Simulation summary

H₂O₂ on clean monoclinic HfO₂(001), adsorbed as the whole molecule, 0.95 per square nanometre; rev-vdW-DF2//r2SCAN+rVV10 (remark: the surface is metastable, as it has a lower form; at best metastable, as a reacted form is lower in r2SCAN+rVV10; a bond of the surface opens); adsorbate binding energy E_b (more negative = stronger binding): -1.52 eV
ferroelectric t-PbZr₀.₅Ti₀.₅O₃(001) (P4mm) between (001)-oriented rhodium plates with no voltage across them, 16 cation planes thick, ending in (Zr,Ti)O2 below and PbO above, ordered alloy, fcc Rh strained to fit the film, single domain, polarized toward the top interface; RPBE on r2SCAN+rVV10 geometries (remark: not checked against measurements; the electrode is strained by up to 6.0%); out-of-plane E-field in the film (negative if depolarizing): -0.8 MV/cm
perovskite cell of 8 BaZrO₃ units with 1 of its barium atoms replaced by zinc, stress-free, space group P1, pseudocubic axes a ≤ b ≤ c, single domain at 0 K and fixed strain; r2SCAN+rVV10 with PBEsol's Born charges and ε∞ (remark: this method missed its lab check; the cell is polar, so this may be a frozen ferroelectric's response); mean static dielectric constant ε_0: 34.3; ε_s along a: 34.6; static relative permittivity along the b axis: 34.9; zero-frequency relative permittivity for E ∥ c: 33.4
Ge vacancy near the Ge/Si(001) interface with the Ge pseudomorphic, Ge side of interface 1, 2.2 Å in, site bound to 4 Ge; TASK (remark: one site in one model; the same calculation in HSE06 missed its lab check); E(-1/-2) − E_V, with E_V of Ge: 0.23 eV
pristine monoclinic ZrO₂(1̄11), C atom (bonded to 3 H and C; 1.8 Å above the adsorbate-free surface's top heavy atom) of intact adsorbed GaEt3, at a coverage of 0.75/nm²; HSE06 ΔSCF on r2SCAN+rVV10 geometries (remark: not checked against measurements); ΔBE(C 1s) vs. C bonded to 3 H and C in GaEt3(g): -0.70 eV
cubic yttrium oxide (Ia3̄, no. 206), interstitial H atom (Hᵢ), total magnetization (μB): 1 for q = 0, 0 for q = -1, metastable minimum for q = 0; r2SCAN (remark: one charge is never the lowest (negative U); such values missed their lab check); effective vibrational energy ħΩ of the charge 0 state along the 0/-1 configuration coordinate: 30 meV; relaxation energy in charge state -1, from the equilibrium geometry of charge state 0: 1.34 eV; S_HR in charge state -1, from the geometry of charge state 0: 35; effective vibrational energy ħΩ of the charge -1 state along the 0/-1 configuration coordinate: 34 meV; PL FWHM (0 K, electron capture, initial charge 0): 0.57 eV
amorphous In-Ga-Zn oxide (In:Ga:Zn = 2:3:1), O atom (neighbours Zn at 1.97 Å (which has 4 O), Zn at 2.05 Å (6 O), In at 2.08 Å (6 O), In at 2.09 Å (5 O)), defect-free, quenched sample 1, 1 eV broadening, energy scale calibrated to ZnO's measured peak; r2SCAN with half a core hole (remark: such values missed their lab check; a learned potential made the glass); oxygen K-edge XAS onset (0.25 Mb cross-section threshold): 531.92 eV; spectral centroid E_c of the oxygen K-edge absorption in the range 528 to 548 eV: 539.04 eV; energy position of peak 1 of 3 in the O K-edge X-ray absorption near-edge structure: 536.5 eV; absorption peak position E_peak at the O K edge (peak 2 of 3): 539.2 eV; energy of the 3rd of 3 peaks in the O K-edge XAS spectrum: 546.2 eV
one arsenic atom incorporated on the titanium sublattice of Ti₅Si₃ at 1.1 Å below the Si/Ti-terminated (0001) face, off-site relaxation of As; r2SCAN+rVV10 on rescaled rev-vdW-DF2 geometries (remark: the same calculation in rev-vdW-DF2 missed its lab check on pure metals; the slab may have a lower magnetic state); E_subst for As replacing Ti, with μ(As) = E(AsH₃, gas) − (3/2)E(H₂, gas) and μ(Ti) = E(solid Ti) per atom: 1.06 eV; E_segr from a like site at 3.8 Å depth to this site (negative if exothermic): -0.89 eV
O_i in a-In-Zn-O (In:Zn = 2:1), at a site where it rests at charge 0 as a peroxide ion, with O bonded to In at 2.26 Å, In at 2.31 Å, In at 2.34 Å, and O bonded to In at 2.22 Å, In at 2.33 Å, Zn at 2.47 Å; HSE06 (relaxed in HSE06) (remark: a learned potential made the glass; not checked against measurements, and a related check on crystals missed; one site in one model; includes a lasting rearrangement of the glass); E_c − ε(0/1-): 0.36 eV
a shorted capacitor of polar (Pca21) ZrO2 (001) between W(110) electrodes, 8 cation planes thick, bcc W strained to fit the film, abrupt single-domain model, polarization counted from cubic fluorite, polarized from bottom to top, with one O moved from the film's outermost layer into the electrode at the top interface, one per 80 Å², neutral cell; RPBE on r2SCAN+rVV10 geometries (remark: the same calculation in r2SCAN+rVV10 missed its lab check); E(O moved into electrode) − E(O on its original site): 3.28 eV
single molybdenum adatom on the (111) surface of rhodium with quarter-monolayer nitrogen coverage; r2SCAN+rVV10 (remark: this method missed its lab check on metal adatoms; the slab's magnetism may be an artefact; the added element's arrangement is assumed); E_ad, free-atom reference (negative for exothermic adsorption): -5.893 eV
•Si≡O3 defect near the interface of SiO₂ on Si-strained Si₀.₅Ge₀.₅(001), 3.6 Å into the amorphous SiO2 from interface 2, total charge 0, reaction: Si-H + NH3 → Si-NH2 + H2; r2SCAN + harmonic transition-state theory (remark: one path at one site in one model; the products have a lower arrangement; only H's modes are counted; no tunnelling; not checked against measurements); reverse-rate isotope ratio, H over D, at T = 125 °C: 1.8; reverse-rate isotope ratio, H over D, at T = 400 °C: 1.9
amorphous indium gallium zinc oxide with an atomic ratio of In:Ga:Zn = 1:4:1, O atom (bonded to 3 Ga and 1 Zn; 3.47 Å from the defect) at an O vacancy (charge 0; the missing O was bonded to 1 In, 1 Ga and 2 Zn; nearest metals Zn at 1.7 Å, In at 1.7 Å, Zn at 1.8 Å, Ga at 2.4 Å and Ga at 3.6 Å); HSE06 on r2SCAN geometries (remark: such values missed their lab check; a learned potential made the glass); oxygen-17 quadrupolar coupling C_Q: -3.13 MHz
amorphous Al₂O₃ sandwiched between TaN(001) electrodes with 4.8 additional O atoms/nm², N atom (bonded to 4 Ta at 2.03 to 2.38 Å and 1 La at 2.51 Å; bonded to the added La; in the electrode's outer plane) at La on Ta's site (0.8 Å outside the electrode's outer plane) in a stack; r2SCAN ΔSCF (remark: atoms' shifts narrowly missed their lab check; one small model of the interface; the stack has a lower, rebuilt form; includes a wider rearrangement of the stack; atoms move off their sites); N 1s CEBE (zero at E_F, scale calibrated to one measured line): 396.95 eV; ΔBE of N 1s (reference: mean line inside the electrode, defect absent): -1.20 eV
transition state of the gas-phase ligand exchange Sc(Me-amd)Cp2 + SiH2Cl2 → ScCp2Cl + SiH2ClN(C(CH3)(NCH3))(CH3), singlet path, step 2 of 2; Me-amd: N,N'-dimethylacetamidinate; ωB97X-D3(BJ); Sc–N separation for the bond that undergoes scission in the reaction: 2.25 Å; Mayer bond order of the Sc–N bond broken in the reaction: 0.46; Si–Cl separation for the bond that undergoes scission in the reaction: 2.40 Å; Mayer bond order of the Si–Cl bond broken in the reaction: 0.57; scandium–chlorine distance for the bond that the reaction forms: 2.51 Å; Mayer bond index of the Sc-Cl bond that the reaction creates: 0.62
thermal ALD process for MoSi₂ with a MoO₂Cl₂ dose, then a Si₂H₆ dose, on Mo/Si-terminated tetragonal MoSi₂(110), doses: 10 Pa for 2 s then 100 Pa for 10 s, with 5 s purges; a mean-field microkinetic model on rev-vdW-DF2 (worse than guessing on published processes) (remark: this model missed its lab check; some by-products' volatility is assumed; no growth of MoSi2, with solid SiO2 favoured; that may be false, as this functional puts deposition too far uphill); net Mo gain per ALD cycle at a substrate temperature of 100 °C: 0.00 atoms/nm²; net Si gain per ALD cycle at a substrate temperature of 100 °C: 0.00 atoms/nm²; net Mo gain per ALD cycle at a substrate temperature of 300 °C: 0.00 atoms/nm²; net Si gain per ALD cycle at a substrate temperature of 300 °C: 0.00 atoms/nm²; net Mo gain per ALD cycle at a substrate temperature of 400 °C: 0.00 atoms/nm²; net Si gain per ALD cycle at a substrate temperature of 400 °C: 0.00 atoms/nm²